DFT results

Compound	Symmetry	Functional	Result
Li2CuBr4	C2/m	DFT-r2SCAN	electron DOS effective mass 7.9 m_e; effective density of states at the conduction band edge at 300 K 5.5e+20 cm^-3; energy offset of the next same-spin conduction band 3.87 eV; hole effective mass 2.8 m_e; valence-band density-of-states effective mass 2.9 m_e; effective density of states for holes at T = 300 K 1.2e+20 cm^-3
NaAlAsH	P63mc	DFT-r2SCAN	electron DOS effective mass 1.2 m_e; effective density of states at the conduction band edge at 300 K 3.1e+19 cm^-3; energy distance from the lowest conduction band to the next 0.25 eV; hole effective mass 0.77 m_e; valence-band density-of-states effective mass 3.5 m_e; effective density of states for holes at T = 300 K 1.7e+20 cm^-3
FeB2F8	#12	r2SCAN+U+rVV10	electron DOS effective mass 37 m_e; effective density of states at the conduction band edge at 300 K 5.6e+21 cm^-3; energy offset of the next same-spin conduction band 0.50 eV; valence-band density-of-states effective mass 36 m_e; effective density of states for holes at T = 300 K 5.5e+21 cm^-3; energy offset ΔE to the next same-spin valence band 1.93 eV
Pb2RbCs2Cl7	#139	r2SCAN+rVV10	electron DOS effective mass 0.96 m_e; effective density of states at the conduction band edge at 300 K 2.3e+19 cm^-3; energy distance from the lowest conduction band to the next 0.00 eV; hole effective mass 0.41 m_e; valence-band density-of-states effective mass 0.86 m_e; effective density of states for holes at T = 300 K 2e+19 cm^-3
SnCoLi2O4	#10	r2SCAN+U	electron DOS effective mass 0.47 m_e; effective density of states at the conduction band edge at 300 K 8e+18 cm^-3; energy offset of the next same-spin conduction band 0.76 eV; hole effective mass 2.3 m_e; valence-band density-of-states effective mass 7.5 m_e; effective density of states for holes at T = 300 K 5.2e+20 cm^-3
Sn3Y2Pb3S12	#26	DFT-r2SCAN	electron DOS effective mass 0.41 m_e; effective density of states at the conduction band edge at 300 K 6.6e+18 cm^-3; energy distance from the lowest conduction band to the next 0.35 eV; hole effective mass 1.3 m_e; valence-band density-of-states effective mass 1.9 m_e; effective density of states for holes at T = 300 K 6.6e+19 cm^-3
BiCaSrSbO6	#16	DFT-r2SCAN	electron DOS effective mass 0.63 m_e; effective density of states at the conduction band edge at 300 K 1.2e+19 cm^-3; energy distance from the lowest conduction band to the next 0.01 eV; hole effective mass 1.3 m_e; valence-band density-of-states effective mass 2.2 m_e; effective density of states for holes at T = 300 K 8.2e+19 cm^-3
PbMgNiO4	Imma	r2SCAN+U	electron DOS effective mass 0.33 m_e; effective density of states at the conduction band edge at 300 K 4.7e+18 cm^-3; energy offset of the next same-spin conduction band 1.53 eV; hole effective mass 2.1 m_e; valence-band density-of-states effective mass 6.7 m_e; effective density of states for holes at T = 300 K 4.3e+20 cm^-3
MgCa2F6	#136	DFT-r2SCAN	electron DOS effective mass 0.60 m_e; effective density of states at the conduction band edge at 300 K 1.2e+19 cm^-3; energy distance from the lowest conduction band to the next 1.23 eV; hole effective mass 5.5 m_e; valence-band density-of-states effective mass 5.1 m_e; effective density of states for holes at T = 300 K 2.9e+20 cm^-3
Sn2NaCsBr6	#146	r2SCAN+rVV10	electron DOS effective mass 1.5 m_e; effective density of states at the conduction band edge at 300 K 4.5e+19 cm^-3; energy distance from the lowest conduction band to the next 0.06 eV; hole effective mass 0.35 m_e; valence-band density-of-states effective mass 0.34 m_e; effective density of states for holes at T = 300 K 4.9e+18 cm^-3
CuTaO3F	P-1	DFT-r2SCAN	electron DOS effective mass 11 m_e; effective density of states at the conduction band edge at 300 K 9e+20 cm^-3; energy offset of the next same-spin conduction band 0.02 eV; hole effective mass 17 m_e; valence-band density-of-states effective mass 11 m_e; effective density of states for holes at T = 300 K 9.3e+20 cm^-3
C10H6CuN6O8	#2	r2SCAN+rVV10	electron DOS effective mass 18 m_e; effective density of states at the conduction band edge at 300 K 1.9e+21 cm^-3; energy offset of the next same-spin conduction band 0.10 eV; valence-band density-of-states effective mass 18 m_e; effective density of states for holes at T = 300 K 2e+21 cm^-3; energy offset ΔE to the next same-spin valence band 0.40 eV
Y3FrF10	#225	DFT-r2SCAN	electron DOS effective mass 2.1 m_e; effective density of states at the conduction band edge at 300 K 7.5e+19 cm^-3; energy distance from the lowest conduction band to the next 0.44 eV; hole effective mass 11 m_e; valence-band density-of-states effective mass 27 m_e; effective density of states for holes at T = 300 K 3.5e+21 cm^-3
Rb4CuZn3F12	I4/mmm	DFT-r2SCAN	electron DOS effective mass 19 m_e; effective density of states at the conduction band edge at 300 K 2e+21 cm^-3; energy offset of the next same-spin conduction band 2.52 eV; hole effective mass 5.6 m_e; valence-band density-of-states effective mass 4.5 m_e; effective density of states for holes at T = 300 K 2.4e+20 cm^-3
Nb2Fe2O7	#12	r2SCAN+U	electron DOS effective mass 2.4 m_e; effective density of states at the conduction band edge at 300 K 9.2e+19 cm^-3; energy offset of the next same-spin conduction band 0.18 eV; hole effective mass 15 m_e; valence-band density-of-states effective mass 13 m_e; effective density of states for holes at T = 300 K 1.2e+21 cm^-3
C6H8N10S2Zn	#2	r2SCAN+rVV10	electron DOS effective mass 7.8 m_e; effective density of states at the conduction band edge at 300 K 5.5e+20 cm^-3; energy distance from the lowest conduction band to the next 0.04 eV; hole effective mass 13 m_e; valence-band density-of-states effective mass 12 m_e; effective density of states for holes at T = 300 K 1e+21 cm^-3
Mn3Sr8N9	#14	DFT-r2SCAN	electron DOS effective mass 7.4 m_e; effective density of states at the conduction band edge at 300 K 5.1e+20 cm^-3; energy offset of the next same-spin conduction band 0.00 eV; hole effective mass 3.7 m_e; valence-band density-of-states effective mass 3.8 m_e; effective density of states for holes at T = 300 K 1.9e+20 cm^-3
CeNaK2Cl6	#14	r2SCAN+U	electron DOS effective mass 32 m_e; effective density of states at the conduction band edge at 300 K 4.5e+21 cm^-3; energy offset of the next same-spin conduction band 0.00 eV; absolute energy difference between the majority- and minority-spin conduction band edges 0.84 eV; valence-band density-of-states effective mass 25 m_e; effective density of states for holes at T = 300 K 3.2e+21 cm^-3
La3MnAlSe7	P63	r2SCAN+rVV10	electron DOS effective mass 7.3 m_e; effective density of states at the conduction band edge at 300 K 4.9e+20 cm^-3; energy offset of the next same-spin conduction band 0.00 eV; hole effective mass 2.3 m_e; valence-band density-of-states effective mass 4.4 m_e; effective density of states for holes at T = 300 K 2.3e+20 cm^-3
C16H22La2O14P4	#2	r2SCAN+rVV10	electron DOS effective mass 5.2 m_e; effective density of states at the conduction band edge at 300 K 3e+20 cm^-3; energy distance from the lowest conduction band to the next 0.04 eV; hole effective mass 7.7 m_e; valence-band density-of-states effective mass 9.2 m_e; effective density of states for holes at T = 300 K 7e+20 cm^-3
RhNaK2H6	#164	DFT-r2SCAN	electron DOS effective mass 1.8 m_e; effective density of states at the conduction band edge at 300 K 5.8e+19 cm^-3; energy distance from the lowest conduction band to the next 0.75 eV; energy separation ΔE to the next valence band 0.00 eV
Bi3BS6	#36	DFT-r2SCAN	electron DOS effective mass 0.64 m_e; effective density of states at the conduction band edge at 300 K 1.3e+19 cm^-3; energy distance from the lowest conduction band to the next 0.00 eV; hole effective mass 1.1 m_e; valence-band density-of-states effective mass 2.7 m_e; effective density of states for holes at T = 300 K 1.1e+20 cm^-3
triclinic CuWO4	P-1	DFT-r2SCAN	electron DOS effective mass 10 m_e; effective density of states at the conduction band edge at 300 K 8e+20 cm^-3; energy offset of the next same-spin conduction band 0.00 eV; hole effective mass 6.7 m_e; valence-band density-of-states effective mass 9.0 m_e; effective density of states for holes at T = 300 K 6.7e+20 cm^-3
Eu(OH)Br·2H2O	P4/nmm	r2SCAN+rVV10	electron DOS effective mass 0.26 m_e; effective density of states at the conduction band edge at 300 K 3.4e+18 cm^-3; energy offset of the next same-spin conduction band 0.42 eV; absolute energy difference between the majority- and minority-spin conduction band edges 0.22 eV; valence-band density-of-states effective mass 39 m_e; effective density of states for holes at T = 300 K 6.1e+21 cm^-3